Computed values

MnScAlS4 (manganese scandium aluminum sulfide) [Imma, #74], for T = 300 K by r2SCAN meta-GGA → Λ_median of heat-carrying phonons 130 nm, median group speed of heat-conducting phonon modes 3.3 km/s, median lifetime of heat-carrying phonons 27 ps